{"formula": "(101)-oriented tetragonal Ti2TaCo3 surface", "sg": "No. 123", "case": "11.0 Å film", "xc": "DFT (PBEsol)", "surface energy [J m⁻²]": 2.61}
{"formula": "hexagonal MgZnSSe", "sg": "No. 186", "case": "neutral vacancy on the Mg sublattice (V_Mg), 32-atom cell", "xc": "DFT (PBEsol)", "remark": "doubtful: the moment doesn't fit the electron count, so bands are partly filled on this k-mesh", "net μ_spin per cell [μB]": 0.535, "largest atomic spin magnetic moment [μB]": 0.080}
{"formula": "monoclinic Nb5VMo6Si4", "sg": "No. 5", "xc": "r2SCAN+D3(BJ)", "DOS near EF (about ±0.4 eV) [states/eV per atom]": 0.421, "mixing enthalpy with respect to R32 V3Mo3Si2 and R32 Nb3Mo3Si2 [meV/atom]": 11.61}
{"formula": "pyrite-type PdN2", "sg": "Pa-3", "case": "H substituting for N, 1 in 32", "xc": "r2SCAN meta-GGA", "remark": "doubtful: the k-mesh, or the interpolation on it, may be too coarse", "change in average atomic volume [%]": -1.119}
{"formula": "tetragonal Pd8In2Bi", "sg": "No. 123", "case": "neutral interstitial In (In_i), 33-atom cell", "xc": "vdW-DF2", "DOS near EF (about ±0.4 eV) [states/eV per atom]": 0.364}
{"formula": "(010)-oriented orthorhombic Nb3B4 surface", "sg": "No. 71", "case": "8.2 Å film", "xc": "HSE06 hybrid DFT", "electron work function [eV]": 4.43, "expt.": "Nb3B4 (Immm): work function = 3.88 eV (extrapolated to 0 K from linear high-temperature dependence)"}
{"formula": "B20 NiSi", "sg": "P213", "case": "In substituting for Si, 1 in 16", "xc": "r2SCAN+rVV10", "remark": "doubtful: the average over energy may be far from the value at the Fermi level itself, and can even change the other way", "DOS near EF (about ±0.4 eV) [states/eV per atom]": 0.314}
{"formula": "(11-20)-oriented trigonal Pb2SnS2Se surface", "sg": "No. 164", "case": "8.4 Å film", "xc": "DFT-LDA", "remark": "doubtful: it includes the strain energy of another functional's geometry", "surface energy [J m⁻²]": 0.42}
{"formula": "(11-20)-oriented hexagonal Mg4IrRhGe2 surface", "sg": "No. 187", "case": "4.3 Å film", "xc": "r2SCAN meta-GGA", "DOS near EF (about ±0.2 eV) [states/eV per atom]": 0.690}
{"formula": "orthorhombic Ba4Mg3", "sg": "No. 65", "xc": "mBEEF", "DOS near EF (about ±0.4 eV) [states/eV per atom]": 1.349}
{"formula": "tetragonal BaAuZn2Ge", "sg": "No. 107", "xc": "HSE06 hybrid DFT", "DOS near EF (about ±0.4 eV) [states/eV per atom]": 0.323}
{"formula": "tetragonal LaAgOSe", "sg": "No. 129", "xc": "r2SCAN+D3(BJ)-ATM", "calculated energy gap [eV]": 1.71}